First-principles data

crystal	space group	method	calculated Eg [eV]	experiment
kalistrontite (potassium strontium sulfate)	-	r²SCAN	6.84	-
stannite CuZn2InS4	I-42m	HSE	2.04	-
InAl2As3	No. 9	QSGW	2.49	-
Ga4GeSb2Te	I-42m	HSE	0.79	-
CaNb3O6	No. 71	TASK	0.16	-
Li2BaSiS4	No. 121	DD-r2SCANH with spin-orbit coupling	4.52	-
ordered Mg0.5Cd0.5Te0.75Se0.25	No. 115	DD-r2SCANH with spin-orbit coupling	2.34	-
V2RuGe	F-43m	r²SCAN	0.00	-
Ga4SnSb2Se	I-4	HSE	0.44	-
ZrSnSe4	No. 164	HSE	0.88	-
Ag2ZnSiS4	I-4	r²SCAN	2.12	Ag2ZnSiS4 (Pc): optical gap = 3.28 eV
Mg2HgTe3	No. 9	r2SCAN+rVV10	1.69	-